## zinc selenite [Pnma], Hᵢ defect
DFT-HSE06 results
remark: further charges may be stable
(+/−) thermodynamic transition level above the valence band edge: 3.17 eV
(+/−) thermodynamic transition level below the conduction band edge: 2.01 eV

## magnesium indium sulfide [Fd-3m], Co_Mg defect
r2SCAN with HSE06 band edges results
zero-phonon line for electron capture in charge state +1: 2.12 eV
Franck-Condon shift dFC for capture of an electron by a center of charge +1: 0.35 eV
average phonon energy ⟨ħω⟩ for electron trapping at a defect of charge +1: 35 meV
lower-bound Huang-Rhys factor for capture of an electron by the defect with charge +1: 10.1
classical energy barrier to non-radiative electron capture by the defect in charge state +1: 2.23 eV
peak emission energy Eem for electron capture at charge +1 (if radiative): 1.77 eV

## BP0.892As0.108 [F-43m], random alloy
DFT-r2SCAN results
V/N: 11.9 Å³ per atom

## 4H-silicon carbide [P6₃mc], (Hᵢ + Mg_Si) complex
DFT-HSE06 results
E_bind (Fermi energy at the valence band edge, positive means attraction): 1.13 eV
E_bind (Fermi energy at mid-gap, positive means attraction): 2.40 eV
E_bind (Fermi energy at the conduction band edge, positive means attraction): -0.34 eV
E_bind (neutral defects, positive means attraction): 3.54 eV

## AgCr2S4 [Fd-3m], (111) surface, ending in half a plane of Cr over Ag
DFT-r2SCAN results
sphere-integrated magnetisation of the outermost chromium atoms: 2.79 μ_B

## olivine-type calcium thiosilicate, N_S defect, site 4c at 0.05 0.25 0.72, in the growth that favours it most
r2SCAN with HSE06 band edges results
formation energy (EF = Eg/2): 2.23 eV

## EuPdP [P6₃/mmc], V_P⁰ defect, P-rich
DFT-r2SCAN results
formation energy E_f: 3.10 eV

## V₆Si₅ [Ibam], v_V⁰ defect, site 8g at 0 0.31 0.25, V-rich
DFT-r2SCAN results
formation energy E_f: 2.16 eV